Simulation summary

HSE12s predicts that the (110) facet of rubidium lanthanum osmium oxide (Rb₂LaOsO₆) (No. 225) (9.0 Å film) (remark: doubtful: it includes the strain energy of another functional's geometry) has a surface energy of 0.6 J/m². WC gives the (0001) facet of Ag₃Cu intermetallic (No. 194) (9.1 Å film) (remark: doubtful: it includes the strain energy of another functional's geometry) a surface energy of 1.2 J/m². r2SCAN meta-GGA gives the (110) surface of Sr4O3F2 (C2/m) (10.2 Å film) a surface energy of 1.2 J/m². r2SCAN meta-GGA predicts that the (110) facet of Ru₂NiCu intermetallic (No. 123) (3.6 Å film) has a surface energy of 2.5 J/m². r2SCAN meta-GGA gives the (100) facet of SrMgAgSn₂ intermetallic (No. 119) (9.2 Å film) a surface energy of 0.8 J/m². HSE12 gives CaRbCO₃F(112̄0) surface (No. 187) (7.7 Å film) (remark: doubtful: it includes the strain energy of another functional's geometry) a surface energy of 0.4 J/m². GGA-PBEsol gives the (112̄0) facet of Sr₆Rh₂Ag intermetallic (No. 162) (11.0 Å film) a surface energy of 0.6 J/m². MACE-MPA-0 (machine-learned potential) gives the (100) facet of Cr₄Ru intermetallic (No. 87) (6.4 Å film) a surface energy of 2.9 J/m². r2SCAN meta-GGA gives the (100) facet of cesium gold hydride (Cs₂AuH₅) (No. 107) (9.3 Å film) a surface energy of 0.2 J/m². HSE12s gives the (010) facet of Y₃Co₂Sn₃ intermetallic (No. 12) (4.3 Å film) (remark: doubtful: it includes the strain energy of another functional's geometry) a surface energy of 1.5 J/m². r2SCAN+SOC gives the (110) facet of iridium palladium silicide (IrPdSi₂) (No. 26) (9.0 Å film) (remark: doubtful: it includes the strain energy of another functional's geometry) a surface energy of 1.6 J/m². HSE06 hybrid DFT gives the (100) facet of Fe₂PtNi intermetallic (No. 119) (5.5 Å film) (remark: doubtful: it includes the strain energy of another functional's geometry) a surface energy of 1.9 J/m².